Hf3Ti3CoSb2 (hafnium titanium cobalt antimonide) (#189)
functional: DFT (LDA)
formation energy from the elements: -0.49 eV per atom

Sn6H12N3OP (R3m)
functional: MACE-MPA-0+D3(BJ) (machine-learned potential)
formation energy from the elements: 0.14 eV per atom

Cs2CrO3 (cesium chromium oxide) (#64)
functional: PBE+U
formation energy from the elements: -1.96 eV per atom

Mo2CrPtN (P4/mmm)
functional: DFT-HSE06
remark: doubtful: it includes the strain energy of another functional's geometry
formation energy from the elements: -0.26 eV per atom